## BiNi2ScO6 (R3)
HSE06 results
computed minimum direct band gap: 2.43 eV
volumetric mass density: 6.83 g/cm^3
energy above the lowest-energy combination of other phases: 75 meV/atom

## tetragonal BeCdTe2 (I-42d)
a search for surface states (r²SCAN+rVV10) results
computed energy range of the band gap covered by surface states: 0.00 eV
computed intrusion of filled surface bands into the bulk gap: 0.00 eV
computed intrusion of empty surface bands into the bulk gap: 0.00 eV

## TlY3F10 (Fm-3m)
r2SCAN results
volumetric mass density: 5.62 g/cm^3
energy above the lowest-energy combination of other phases: -15 meV/atom
atomisation energy per atom: 5.79 eV/atom

## monoclinic Ta2Ba5O10 (C2)
r2SCAN results
net spin moment: 0.00 μB/atom

## cubic GaPtLi2 (F-43m), (110) slab
r2SCAN results
work function φ: 3.80 eV

## orthorhombic PbZrHf2B5 (Cmcm)
r2SCAN results
heat of formation: -0.87 eV/atom

## orthorhombic NaSrBF4SO4 (Pmmn), (100) slab
r2SCAN results
surface energy σ: 0.20 J m-2

## Pb2InTe2Br (Cmcm)
r²SCAN+rVV10 results
shear modulus μ: 12 GPa
Young's modulus (Y): 30 GPa

## orthorhombic InZn3KSe5 (P212121)
r2SCAN results
shear modulus μ: 22 GPa
Young's modulus (Y): 56 GPa

## Co5Rh6Si (P4/mmm)
r2SCAN results
heat of formation: -0.15 eV/atom

## HfSiAs (Pnma)
r2SCAN results
mean atomic volume: 17.7 A^3/atom

## tetragonal Ga2Hg2Pt2Rh (I4/mmm), (001) slab
PBEsol results
work function φ: 4.62 eV

## rhombohedral Ir2ReMo2B3 (R3m)
r2SCAN results
volumetric mass density: 13.40 g/cm^3
atomisation energy per atom: 6.56 eV/atom
electronic density of states at the Fermi level N(E_F): 0.656 per eV per atom

## monoclinic BiTeOF7 (Cc), start: r²SCAN
GW (G0W0 from r²SCAN) results
computed energy band gap: 7.36 eV

## triclinic VHfMnO8 (P-1)
r²SCAN+rVV10 results
heat of formation: -2.27 eV/atom

## CsZnScSeS2 (Cmc21)
HSE06 results
computed minimum direct band gap: 3.02 eV
volumetric mass density: 4.05 g/cm^3
energy above the lowest-energy combination of other phases: 9 meV/atom

## Na2Li8O5 (I4/mmm)
G0W0 from r²SCAN results
computed difference between the direct and fundamental G0W0 band gaps without excitonic effects: 0.00 eV

## tetragonal Sc4BiTe3 (I4/mmm)
r²SCAN+rVV10 results
incompressibility: 69 GPa

## MnSb2O6 (P321)
r²SCAN+U results
shear modulus μ: 71 GPa
Young's modulus (Y): 186 GPa

## C14 Laves phase Tc2Th
r2SCAN results
shear modulus μ: 13 GPa
Young's modulus (Y): 37 GPa

## monoclinic PdNi5Nb2 (P21/m), (001) slab
RPBE results
carbon adsorption energy calculated with the RPBE functional: 3.42 eV
oxygen adsorption energy calculated with the RPBE functional: -0.51 eV
RPBE adsorption energy difference E_ads(C) − E_ads(O): 3.93 eV

## Ni2VRe2SbO14 (P3)
r²SCAN+U+rVV10 results
remark: the magnetic order is undecided
net spin moment: 0.00 μB/atom

## rhombohedral MoInF6 (R-3)
HSE06 results
mean atomic volume: 15.7 A^3/atom

## perovskite ZnKF3 (Pm-3m)
PBEsol results
heat of formation: -2.56 eV/atom